Simulation summary

Compound & Symmetry & System & Functional & Remark & Formation enthalpy [eV] \\
\hline
aphthitalite (K3NaS2O8) & - & neutral interstitial H, 28-atom cell, chemical potentials of the pure elements & SCAN & doubtful: it includes the strain energy of another functional's geometry & 2.59 \\
Ag5InSn & C2/c, no. 15 & neutral antisite Sn on the In sublattice, 28-atom cell, chemical potentials of the pure elements & MACE-MPA-0 (machine-learned potential) & - & 0.14 \\
Sc2Bi3SbTe9 & P1, no. 1 & neutral missing Te atom (site 6 of 9), 30-atom cell, chemical potentials of the pure elements & LDA & doubtful: it includes the strain energy of another functional's geometry & 2.05 \\
ordered CdS0.6Te0.4 & Cm, no. 8 & neutral antisite S on the Cd sublattice (site 4 of 5), 30-atom cell, chemical potentials of the pure elements & r²SCAN+SOC & doubtful: it includes the strain energy of another functional's geometry & 2.70 \\
LaYP2 & P4/mmm, no. 123 & neutral missing La atom, 32-atom cell, chemical potentials of the pure elements & r²SCAN+SOC & - & 7.63 \\
silver aluminum selenide & R-3m, no. 166 & neutral missing Se atom, 28-atom cell, chemical potentials of the pure elements & AM05 & - & 1.98 \\
Cd7HgSe7Te & Cm & neutral Se vacancy (site 7 of 7), 32-atom cell, from the pure elements & r²SCAN+SOC & doubtful: it includes the strain energy of another functional's geometry & 3.13 \\
GaAl6P4As3 & Imm2, no. 44 & neutral antisite Ga on the P sublattice (site 2 of 2), 28-atom cell, chemical potentials of the pure elements & r²SCAN & - & 3.76 \\
In5Al2Sb7 & P1, no. 1 & neutral missing In atom (site 3 of 3), 42-atom cell, chemical potentials of the pure elements & HSE06 & doubtful: it includes the strain energy of another functional's geometry & 3.35 \\
Ti4Nb3N7 & C2/m, no. 12 & neutral interstitial C, 42-atom cell, chemical potentials of the pure elements & MACE-MPA-0 (machine-learned potential) & - & 4.03 \\
W2MoGe2Si4 & I4mm, no. 107 & neutral antisite W on the Mo sublattice, 36-atom cell, chemical potentials of the pure elements & BEEF-vdW & doubtful: it includes the strain energy of another functional's geometry & 0.57 \\
Pt2GaSi & P21/m & neutral Ga-on-Si antisite, 32-atom cell, from the pure elements & r²SCAN+SOC & doubtful: it includes the strain energy of another functional's geometry & 0.13 \\
Pb5SnS5Se & Pm, no. 6 & neutral missing S atom (site 3 of 5), 24-atom cell, chemical potentials of the pure elements & LDA & doubtful: it includes the strain energy of another functional's geometry & 2.44 \\
Y2ScGa2 & P4/mbm, no. 127 & neutral missing Sc atom, 30-atom cell, chemical potentials of the pure elements & r²SCAN & - & 2.25 \\
Cs2NiCl5 & I4mm & neutral Cl vacancy (site 1 of 2), 32-atom cell, from the pure elements & WC & doubtful: it includes the strain energy of another functional's geometry & 1.07 \\
Ba4P2S & I41/amd, no. 141 & neutral interstitial P, 28-atom cell, chemical potentials of the pure elements & r²SCAN & doubtful & 0.25 \\